Calculated properties

compound, system, theory, shortest N–Ir bond length between adsorbate and surface [Å], length of the longest N-H bond within the adsorbed species [Å]
NH₃ on Ir(111) with 7.8 preadsorbed NH per nm², simulation cell of 1.03 nm² in the surface plane, rev-vdW-DF2, 2.17, 1.03